Computed values

Cu (space group Fm-3m), vacancy-trapped argon / r²SCAN+rVV10 on rescaled r²SCAN geometries (remark: not checked against measurements; the small cell strains the interstitial, raising its energy) / log10 of the vacancy concentration per host atom required to trap 50% of the Ar at 100 °C: -61.1 / log10 of the vacancy concentration per host atom required to trap 50% of the Ar at 400 °C: -33.4 / log10 of the vacancy concentration per host atom required to trap 50% of the Ar at 800 °C: -20.6
Al3Sc (space group Pm-3m), Ar trapped at a vacancy of Al / RPBE on rescaled r²SCAN geometries (remark: not checked against measurements; the small cell strains the interstitial, raising its energy) / log10 of the vacancy concentration per host atom required to trap 50% of the Ar at 100 °C: -45.9 / log10 of the vacancy concentration per host atom required to trap 50% of the Ar at 400 °C: -25.4 / log10 of the vacancy concentration per host atom required to trap 50% of the Ar at 800 °C: -15.8